Simulation summary

amorphous WO3 with 4.1 OH per nm² (a model of tungsten's native oxide), reaction Ru(cymene)(chd) → Ru(cymene)* + chd (Ru(cymene)(chd) = (1,3-cyclohexadiene)(p-cymene)ruthenium), 1.46 nm² cell, gas at 10 Pa
functional: transition-state theory on HSE06-D3(BJ)//r²SCAN+rVV10
remark: r2SCAN+rVV10 missed its lab check on sticking probabilities; a lower path may exist; an electron probably moves on adsorption; an upper limit; from a constrained structure, not a true saddle; its electronic state is in doubt; one patch of a glass that a learned potential made; the adsorbed molecule is an ion; with estimated vibrations
log10 of the net rate per site in s⁻¹ at 150 °C, ignoring competing reactions: -12.2
log10 of the net rate per site in s⁻¹ at 250 °C, ignoring competing reactions: -10.1
log10 of the net rate per site in s⁻¹ at 350 °C, ignoring competing reactions: -8.7
log10 of the net rate per site in s⁻¹ at 450 °C, ignoring competing reactions: -7.6

TiN(111) slab capped by a complete O plane in place of the next N plane, with one O–H bond per three capping O atoms, Al atom (bonded to 3 C, and to O of the surface) of intact adsorbed AlMe3, surface concentration Γ = 1.08 nm⁻²
functional: r²SCAN on r²SCAN+rVV10 geometries
remark: an idealized termination
ground-state partial charge on Al from Bader analysis: 2.33 e
final-state partial charge on Al from Bader analysis, including the charge of the core hole: 2.46 e
adsorbate's uptake of Bader electrons in response to core ionisation (overstates the charge transfer): 0.28

vacant Se site in a free-standing single puckered layer of GeSe
functional: dielectric-dependent range-separated hybrid r²SCAN
remark: an unsure charge correction; such values missed their lab check
ε(2+/1+) − E_v: -0.05 eV
E_c − ε(2+/1+): 2.71 eV
Fermi-level position of the +2/+1 charge-state transition, with the vacuum level as zero: -5.57 eV
ε(1-/2-) − E_v: 1.88 eV
E_c − ε(1-/2-): 0.77 eV
Fermi-level position of the -1/-2 charge-state transition, with the vacuum level as zero: -3.63 eV

reaction of [PbCl2(H2O)] with H2O in water to give [PbCl2(OH)(H2O)]⁻ and H⁺
functional: r²SCAN-D4/SMD//B3LYP-D4 with 12 explicit outer waters
remark: the same calculation in ωB97M-V/SMD missed its lab check; the method's mean absolute error on like measurements is 2.6 log units
acid ionization constant (pK_a) at 25 °C: 5.4

amorphous InGaZnO4 (cooled at 3 K/ps), O atom (bonded to 2 In, 1 Ga and 1 Zn; to 1 In, 1 Ga and 1 Zn without the defect; 3.56 Å from the defect) at interstitial H (charge +1; as a hydroxyl; nearest metals Zn at 2.5 Å, Zn at 2.6 Å, In at 2.7 Å, Zn at 2.9 Å and Zn at 3.0 Å)
functional: r²SCAN
remark: not checked against measurements; a learned potential made the glass; without the cell's charged background, about 0.2 eV higher per unit of positive charge; with the core hole its sign may differ
initial-state O 1s core-level binding energy shift relative to the O average in the defect-free film: 0.14 eV
change in the atom's initial-state O 1s binding energy on introducing the defect: 0.09 eV

hydrogen-terminated Ge(111) surface, reaction SnH4(g) + H* → SnH3* + H2(g) (exchange with a surface group; the two bonds swap partners) at a surface Ge atom, 1.25 nm² supercell
functional: HSE06-D3(BJ)//r²SCAN+rVV10 with a ωB97M-V cluster correction
remark: not checked against measurements
transition-state energy relative to the adsorbed state: 2.18 eV
ΔE_TS with reactants at infinite separation as reference: 1.93 eV
E_a,overall incl. desorption (largest energy increase from any state to a later one): 2.18 eV

half-monolayer (2×1) phase of O in triply coordinated sites on Mo(110), C atom (bonded to 2 H and 2 C; C-C 1.52 Å) of intact adsorbed BuSH, surface concentration Γ = 0.89 nm⁻²
functional: r²SCAN on r²SCAN+rVV10 geometries
remark: at best metastable, as a reacted form is lower
ground-state partial charge on C from Bader analysis: 0.04 e

CH3C(C)CH2 on Ru(0001)
functional: rev-vdW-DF2
net QTAIM charge on the adsorbate: -0.62 e
work-function difference between the surface with and without the adsorbate, one adsorbate per 1.02 nm²: -0.66 eV
upper end of the adsorbate's harmonic vibrational spectrum: 3016 1/cm